Computed values

[LAK on r²SCAN geometries] amorphous In-Zn oxide (In:Zn = 2:1), In atom (bonded to 5 O at 2.09 to 2.25 Å), defect-free, quenched sample 8 (remark: such values missed their lab check, which had only other elements; a learned potential made the glass; the sign means little, as η is near 1): indium-115 quadrupolar coupling C_Q = -217 MHz
[r²SCAN with semicore states] amorphous In-Ga-Zn-O (In:Ga:Zn = 3:1:1), In atom (bonded to 6 O at 2.10 to 2.26 Å), sample 7, generated by quenching, no defect introduced (remark: such values missed their lab check, which had only other elements; a learned potential made the glass): indium-115 quadrupolar coupling C_Q = 164 MHz